crystal & system & theory & remark & isotropic Pt-195 hyperfine coupling of the atom with the most spin (charge state -2) [MHz] \\
\hline
Pt on Si's site with added H near the interface of SiO2 on Si(001) & 3.6 Å into the Si from interface 1 & HSE06 hybrid DFT & one site in one model; this method missed its lab check & -184.3 \\